Mg2Mn(PO4)2 (P2_1/c) was studied in r2SCAN+U, where its Neel temperature equals 5.0 K, its mean field temperature equals 7.3 K, its Curie Weiss temperature equals -8.4 K, its magnon bandwidth equals 0.81 meV, its fastest magnon speed equals 0.52 km/s and its slowest magnon speed equals 0.18 km/s. ScTaRh2Sb2 (Pmn21) was studied in r2SCAN with spin–orbit coupling, where its valence spin splitting equals 15 meV, its valence spin splitting coefficient α equals 0.08 eV Å, its conduction spin splitting equals 68 meV and its conduction spin splitting coefficient α equals 0.58 eV Å. Within DFT (r2SCAN), CaSeO3 (P2_1) is found to have a gap slope with pressure of 47.8 meV/GPa, a computed gap slope with log volume of -0.80 eV and a hydrostatic bulk modulus of 16.8 GPa. Within DFT (r2SCAN), Nb3Fe4B7 (Cmcm) is found to have a bulk modulus of 273 GPa.